Calculations on a Zn atom (bonded to 4 O; 2.50 Å from the defect) at interstitial H (charge +1; as a hydroxyl; nearest metals Ga at 2.3 Å, Ga at 2.3 Å, Zn at 2.5 Å, In at 2.9 Å and In at 3.0 Å) in low-density amorphous InGaZnO₄ (5.53 g/cm³) with r2SCAN (remark: not checked against measurements; a learned potential made the glass; includes a lasting rearrangement of the glass; without the cell's charged background, about 0.2 eV higher per unit of positive charge; with the core hole its sign may differ) yield an initial-state Zn 1s binding-energy shift (relative to its element's mean in the defect-free film) of -0.28 eV and an initial-state Zn 1s binding-energy shift (relative to the same atom without the defect) of 0.13 eV.